Computed values

InGaZnO4 in the amorphous state, Zn atom (neighbours O at 1.94, 1.97 and 1.98 Å; H at 1.62 Å; nearest metal Ga at 2.91 Å; 1.62 Å from the defect) at interstitial H (charge -1; as H on metal; nearest metals Zn at 1.6 Å, Ga at 1.7 Å, Zn at 3.0 Å, Zn at 3.2 Å and Ga at 3.3 Å) by HSE06 on r2SCAN geometries (remark: such values missed their lab check; a learned potential made the glass; usually not the lowest form at this charge) -> quadrupole coupling C_Q of ⁶⁷Zn -13.6 MHz, field-gradient asymmetry η 0.81